Calculated properties

| Crystal | Space group | Case | Method | Result |
|---|---|---|---|---|
| orthorhombic ScOBr | Pmmn, orthorhombic | - | r2SCAN meta-GGA | ion-clamped dielectric constant 3.67; minimum optical phonon frequency at q = 0 43 cm-1; highest zone-centre vibrational frequency including the LO shift 628 cm-1; average frequency ω_avg of the polar lattice vibrations 171 cm-1 |
| SrAl2Si2O8 | C2/c | - | r2SCAN+rVV10 | minimum optical phonon frequency at q = 0 31 cm-1; highest zone-centre vibrational frequency including the LO shift 1144 cm-1 |
| tetragonal NbCs3O4 | I-42m, tetragonal | - | r2SCAN meta-GGA | enthalpy of formation -2.3 eV per atom |
| TaNiAs2 | Pnma | - | r2SCAN meta-GGA | D_calc 10.01 g cm⁻³; formation energy ΔE_cp relative to the most competing phases 167 meV atom⁻¹; Fermi-level density of states 0.30 per eV per atom |
| triclinic SnGa2SiS6 | P1, triclinic | - | r2SCAN+rVV10 | theoretical direct gap E_g^dir 2.74 eV |
| tetragonal Ti2PbSrO6 | I4mm, tetragonal | - | HSE06 hybrid DFT | theoretical direct gap E_g^dir 3.58 eV |
| rhombohedral Zn4NaP3 | R-3m, rhombohedral | - | r2SCAN meta-GGA | enthalpy of formation -0.4 eV per atom |
| monoclinic Hf2Ge2Te5Se | Cm, monoclinic | gap: G0W0, wavelength: 1064, thickness: 500 | r2SCAN+rVV10 | theoretical Kane parameter E_p for the transition across the lowest direct bandgap 0.01 eV |